mTASK run on WAl, slab model of the (001) surface, about 12 Å thick ({100} on the underlying cubic axes), with Pt for the outermost Al finished: DOS near E_F (about ±0.2 eV) = 0.630 states/eV per atom
TM run on hafnium triselenide, 2D slab finished: valence band maximum below the vacuum level = 5.37 eV
DFT (PBEsol) run on MnCoFePt5Pd2Ni2 (Pm) finished: average volume per atom = 13.5 Å3/atom
r2SCAN+rVV10 run on Ge2As2Te5 (P-3m1, #164) finished: unit cell dimension a = 4.112 Å, cell length c = 16.93 Å; vs experiment: a = 4.084, c = 17.01 Å (trigonal)